HISS gives a Zn(Ti) center in tetragonal strontium titanium trioxide (I4/mcm) (net spin 0 μB at charge 0 and 1 μB at charge -1) (remark: one charge is never the lowest (negative U); one vibration describes it poorly; depends on the cell's size; may include a distortion of the host itself; from an extrapolated curve; such barriers missed their lab check, and real ones can be far lower) a classical electron-capture energy barrier from the crossing of the configuration-coordinate curves, initial charge 0 of 0.37 eV, a Marcus electron-capture barrier, q = 0 of 0.25 eV and a nonradiative hole capture barrier in the Marcus approximation, charge state -1 before capture of 0.42 eV. r2SCAN predicts that the 12 Ga atoms in In-Ga-Zn oxide (amorphous, 2:1:3 metal atomic ratio) (defect-free, quenched sample 4) (remark: not checked against measurements; a learned potential made the glass) has a mean initial-state Ga 1s BE shift of the 10 atoms with 4 O nearest neighbors (vs. the overall Ga mean) of -0.01 eV. r²SCAN with HSE06 band edges predicts that Ta on In's site in InAl3As4 (P-43m) (an ordered alloy) (remark: such peaks were too low in GaN) has a peak emission energy E_em for electron capture at charge +1 (if radiative) of 1.04 eV. RPBE//r²SCAN+rVV10 predicts that the ligand transfer F* + AlCl(CH3)2 → Cl* + AlF(CH3)2, which hands Cl to a top Sc atom (originally bonded to 5 F; already with 1 Cl in place of as many F) on 5-coordinated surface site of ScF3 (100) (1.62 nm² cell) (remark: r2SCAN+rVV10 missed its lab check on barriers; a higher saddle may lie on the way; a lower path may exist; a more strongly bound state lies off this path; other bonds change too; the saddle covers only part of the step; the saddle may be that of another motion) has a largest cumulative energy rise from any state to a later one on the reaction and desorption pathway of 1.77 eV. r2SCAN predicts that Lu(Hf)–W(Hf) in monoclinic hafnium(IV) oxide (P2_1/c) (in its lowest form at each charge) (remark: not checked against measurements) has a (0/1−) thermodynamic transition level above the valence band edge of 3.03 eV, a linear pressure coefficient of ε(0/-1) − E_VBM of 18 meV/GPa and a shift per unit pressure of the (0/-1) trap depth measured from the conduction band edge, E_C − E_T of -12 meV/GPa. optB88-vdW//rev-vdW-DF2 predicts that SiF3CH3 adsorbed on a Si-terminated ZrSi2(021) slab (axes c < a < b) (remark: the same calculation in rev-vdW-DF2 missed its lab check on binding energies) has a harmonic free energy of adsorption at 10 Pa and 200 °C of 0.76 eV, a harmonic free energy of adsorption at 10 Pa and 300 °C of 0.98 eV and a harmonic free energy of adsorption at 10 Pa and 400 °C of 1.20 eV. rev-vdW-DF2 gives the band of the wag of NH2 bonded to two Si (one mode per cell) at the reacting site before the step N-MoF5* + NH3 → N-MoF4(NH2)* + HF (earlier: MoF6 binds at N-H and loses F as HF; one surface proton had also moved) on β-phase Si3N4 (0001) surface with areal densities of 6.0 NH2/nm² and 6.0 NH/nm² (1.5 nm² cell) (remark: not checked against measurements) a per-cell infrared absorption intensity for light polarized normal to the surface of 14 km/mol. ωB97M-V/C-PCM//B3LYP-D4 gives the oxidative reaction of H2SO5 with the Ge–H bond of GeH2(SiH3)–H (a molecular model of SiGe) in aqueous medium (3 further explicit waters, etchant at 1 mol/L, its parts already together, one-step oxidation) (remark: this method missed its lab check) a reactant-complex free energy at 25 °C, referenced to the free reactants of 34.8 kJ mol⁻¹ and a ΔG of the product complex vs. separated reactants (25 °C) of -360.3 kJ mol⁻¹. RPBE//r²SCAN+rVV10 gives the etch step (*Si)2SiCl2 → the surface without it + SiCl2(g) (SiCl2 leaving; once the site has reacted with 1 Cl2) on Si(111), with one Cl on each top Si atom (1.15 nm² cell) (remark: r2SCAN+rVV10 missed its lab check on desorption; an adsorbed atom starts beneath the surface; includes the strain of a crowded layer; other bonds change too) a ΔE_des of the gaseous product of -0.40 eV. LAK on r²SCAN geometries predicts that an O atom (bonded to 3 Ga; 2.96 Å from the defect) at interstitial H (charge -1; as a hydroxyl; nearest metals Ga at 2.3 Å, Zn at 2.5 Å, Ga at 2.7 Å, Zn at 2.8 Å and Ga at 2.9 Å) in amorphous Ga-Zn-O with Ga:Zn = 2:1 (remark: such values missed their lab check; a learned potential made the glass; metals trap two of the electrons) has a ¹⁷O quadrupole coupling C_Q (eQV_zz/h) of 5.19 MHz. HSE06 on r²SCAN geometries gives an O atom (bonded to 2 In and 1 Zn; to 2 In, 1 Ga and 1 Zn without the defect; 2.26 Å from the defect) at an O vacancy (charge +2; the missing O was bonded to 3 In; nearest metals In at 2.3 Å, In at 2.4 Å, In at 2.5 Å, Zn at 3.2 Å and In at 3.4 Å) in In-Ga-Zn oxide (amorphous, 2:1:2 metal atomic ratio) (remark: such values missed their lab check; a learned potential made the glass; includes a lasting rearrangement of the glass) a ¹⁷O quadrupole coupling C_Q (eQV_zz/h) of 5.93 MHz. harmonic transition-state theory on optB88-vdW//rev-vdW-DF2 gives the reaction SiCl2* → SiCl* + Cl* on Sc/Si-terminated ScSi(010) (axes c < a < b) (remark: the same calculation in rev-vdW-DF2 missed its lab check on barriers; a bond is so stretched that an adsorbate may be little more than its pieces; the saddle is mainly another motion than the bond's breaking) a base-10 logarithm of the per-site reverse rate constant in s⁻¹ at 300 °C and unit coverages of 1.8. PBEsol predicts that Zn-doped antipolar orthorhombic Pbca Hf0.5Zr0.5O2 with 3.12% Zn on the cation sites and 1.56% charge-compensating O vacancies on the O sites (clamped to the polar phase's (111) plane at -2% biaxial strain, in its own lowest orientation, one quasi-random Zr16Hf15ZnO63 cell) (remark: not checked against measurements) has a calculated bandgap (counting any defect levels) of 3.73 eV. LAK on r²SCAN geometries gives a Zn atom (bonded to 4 O; 2.62 Å from the defect) at interstitial H (charge +1; as a hydroxyl; nearest metals Zn at 2.4 Å, Zn at 2.6 Å, Zn at 2.6 Å, Zn at 2.8 Å and Zn at 2.9 Å) in amorphous In-Zn-O with In:Zn = 1:5 (remark: such values missed their lab check; a learned potential made the glass; includes a lasting rearrangement of the glass) a ⁶⁷Zn NMR quadrupolar coupling parameter C_Q of 23.6 MHz. PBEsol on HSE06 geometries gives Hf(Al)–V(O) in theta-aluminum(III) oxide (charge 0, spin 1/2, on the Al site with 6 O at a mean 1.93 Å and the O site with 3 Al at a mean 1.79 Å, about Cs symmetry, nucleus: Hf with 5 O at 2.07 to 2.27 Å, part of the defect and with the most spin) (remark: hardly checked against measurements for such a metal; the orbital term is left out, and may be large; the isotropic part lacks core polarization) an isotropic component of the ¹⁷⁷Hf hyperfine tensor of 14.5 MHz and a ¹⁷⁷Hf anisotropic hyperfine parameter b (A∥ = a + 2b) of -16.6 MHz. r2SCAN gives an ordered alloy with Nb substituting for 1 of 16 Mo atoms in molybdenum (Mo) (Im-3m) (neutral Mo15Nb cell of symmetry Pm-3m) (remark: good to about 1 Å³) a volume difference from the pure host crystal per niobium atom of 2.2 Å^3.